Calculated properties

The reaction MoCl5 → MoCl4* + Cl* at a full inhibitor layer of aniline (bound by aniline → C6H6N* + ½ H2; 4.0 per nm²) on (2×2)-O/Ru(0001) with 1/4 ML of O at hcp sites (10 Pa gas pressure, 1.76 nm² cell) was studied in transition-state theory on optB88-vdW//r2SCAN+rVV10 (remark: not checked against measurements; each molecule is taken to wait as the bound ion; from a constrained structure, not a true saddle; the adsorbed precursor is ionized, so this holds only at about one per cell; the top may be a constrained point on the way into the layer; with estimated vibrations), where its Arrhenius activation energy of the surface reaction starting from the adsorbed state at 400 °C equals 0.81 eV, its common logarithm of the forward reaction rate coefficient (per second, from the adsorbed state) at 400 °C equals 6.0 and its log10 of forward reaction events per site per second at 400 °C, disregarding the reverse reaction equals 3.6.

Within transition-state theory on optB88-vdW//r2SCAN+rVV10, the reaction Ru(EtCp)2 → C14H17Ru* + H* (by C-H scission; Ru(EtCp)2 = bis(ethylcyclopentadienyl)ruthenium) at a full inhibitor layer of aniline (bound by aniline → C6H6N* + ½ H2; 3.9 per nm²) on clean (100) facet of Cu (10 Pa gas pressure, 1.01 nm² cell) (remark: not checked against measurements; crowded by its periodic images; with estimated vibrations) is found to have an Arrhenius activation energy of the surface reaction starting from the adsorbed state at 250 °C of 2.75 eV and a common logarithm of the forward reaction rate coefficient (per second, from the adsorbed state) at 250 °C of -12.8.

The reaction Ru(EtCp)2 → C14H17Ru* + H* (by C-H scission, on the surface's metal atoms; Ru(EtCp)2 = bis(ethylcyclopentadienyl)ruthenium) at a full inhibitor layer of octylphosphonic acid (bound by OctPO3H2 → PC8H18O3* + ½ H2; 5.0 per nm²), less one molecule per cell, on bare TiN(100) (1.78 nm² cell, gas at 10 Pa) was studied in transition-state theory on optB88-vdW//r2SCAN+rVV10 (remark: not checked against measurements; a lower path may exist; from a constrained structure, not a true saddle; its electronic state is in doubt; with estimated vibrations), where its Arrhenius activation energy of the surface reaction starting from the adsorbed state at 250 °C equals 3.35 eV and its common logarithm of the forward reaction rate coefficient (per second, from the adsorbed state) at 250 °C equals -18.8.

Within transition-state theory on rev-vdW-DF2//r2SCAN+rVV10, the reaction O-H* + Mo(PhEt)2 → O-Mo(PhEt)(PhEt·H)* (Mo(PhEt)2 = bis(ethylbenzene)molybdenum) on (0001) surface of β-Si3N4 with 6.0 OH and 6.0 NH groups per square nanometre (10 Pa gas pressure, 1.50 nm² cell) (remark: this method missed its lab check on sticking probabilities; a lower path may exist; the slab has a lower form) is found to have an Arrhenius activation energy of the surface reaction starting from the adsorbed state at 250 °C of 1.43 eV, a common logarithm of the forward reaction rate coefficient (per second, from the adsorbed state) at 250 °C of -0.9, a log10 of the rate constant of the reverse reaction in s⁻¹ at 250 °C of 5.8 and a log10 of forward reaction events per site per second at 250 °C, disregarding the reverse reaction of -8.5.

The reaction [C2H3O2]* + HfCl4 → Cl* + [C2H3O2]HfCl3* at a full inhibitor layer of acetic acid (bound by AcOH + OH* → C2H3O2* + H2O; 4.5 per nm²), less one molecule per cell, on monoclinic ZrO2(-111), hydroxylated (4.5 bridging OH per nm²) (10 Pa gas pressure, 1.33 nm² cell) was studied in transition-state theory on optB88-vdW//r2SCAN+rVV10 (remark: not checked against measurements; a higher saddle may lie on the way; an unconfirmed saddle; with estimated vibrations), where its Arrhenius activation energy of the surface reaction starting from the adsorbed state at 250 °C equals 0.33 eV, its common logarithm of the forward reaction rate coefficient (per second, from the adsorbed state) at 250 °C equals 9.9 and its log10 of forward reaction events per site per second at 250 °C, disregarding the reverse reaction equals 4.1.

Within transition-state theory on HSE06-D3(BJ)//r2SCAN+rVV10, the reaction Hf(NEtMe)4 → HfC12H32N4(H)* (in which the surface's O-H bond parts, with what it took from the surface in brackets; Hf(NEtMe)4 = tetrakis(ethylmethylamido)hafnium) at a full inhibitor layer of ethanol (bound by EtOH + OH* → C2H5O* + H2O; 5.9 per nm²), less one molecule per cell, on a-HfO2 (6.7 OH/nm²) (10 Pa gas pressure, 1.19 nm² cell) (remark: not checked against measurements; an unconfirmed saddle; crowded by its periodic images; one patch of a glass that a learned potential made; with estimated vibrations) is found to have an Arrhenius activation energy of the surface reaction starting from the adsorbed state at 250 °C of 0.72 eV, a common logarithm of the forward reaction rate coefficient (per second, from the adsorbed state) at 250 °C of 5.0 and a log10 of forward reaction events per site per second at 250 °C, disregarding the reverse reaction of -2.1.

The reaction [C6H5N]H* + Al(iBu)3 → [C6H5N]Al(iBu)2* + isobutane (Al(iBu)3 = triisobutylaluminium) at a full inhibitor layer of aniline (bound by aniline → C6H6N* + ½ H2; 2.6 per nm²) on bare Mo(110) (1.54 nm² cell, gas at 10 Pa) was studied in transition-state theory on r2SCAN+rVV10 (remark: not checked against measurements; with estimated vibrations), where its Arrhenius activation energy of the surface reaction starting from the adsorbed state at 250 °C equals 0.93 eV, its base-10 logarithm of the Arrhenius A factor for reaction from the adsorbed precursor state in s⁻¹ at 250 °C equals 11.9, its common logarithm of the forward reaction rate coefficient (per second, from the adsorbed state) at 250 °C equals 3.0, its log10 of the rate constant of the reverse reaction in s⁻¹ at 250 °C equals -3.8, its kB T² d ln k_des/dT for the gaseous product at 250 °C equals 0.53 eV and its log10 of the frequency factor for desorption of the gaseous product in s⁻¹ at 250 °C equals 16.2.

The reaction MoO2Cl2 → MoO2Cl* + Cl* at a full inhibitor layer of acetic acid (bound by AcOH → C2H3O2* + ½ H2; 7.2 per nm²) on bare Pt(111) (1.67 nm² cell, gas at 10 Pa) was studied in transition-state theory on rev-vdW-DF2//r2SCAN+rVV10 (remark: not checked against measurements; an inhibitor lifts off the surface, over an unknown barrier; from a constrained structure, not a true saddle; includes a rearrangement of the surface; the inhibitors move aside, over an unknown barrier; the top may be a constrained point on the way into the layer; with estimated vibrations), where its Arrhenius activation energy of the surface reaction starting from the adsorbed state at 400 °C equals 1.41 eV, its common logarithm of the forward reaction rate coefficient (per second, from the adsorbed state) at 400 °C equals 2.1, its log10 of the rate constant of the reverse reaction in s⁻¹ at 400 °C equals 2.2 and its log10 of forward reaction events per site per second at 400 °C, disregarding the reverse reaction equals -7.5.